First-principles data

We ran PBEsol on Ti2Ni2GeSi [P4mm] (remark: doubtful) and found that its resistivity ρ at 300 K is 37.6 micro-ohm cm. We ran PBEsol on W3Fe5 [P4/mmm] (remark: without LO-TO splitting) and found that its highest phonon wavenumber at q = 0 (without LO–TO splitting) is 278 cm^-1. We ran r²SCAN on GeSi7C2 [R3m, #160] and found that its volume per atom is 16.4 Å³/atom. When Bi2O2S [Pnnm, #58] is calculated with RS-DDH, the calculated E_g (direct) is 1.980 eV.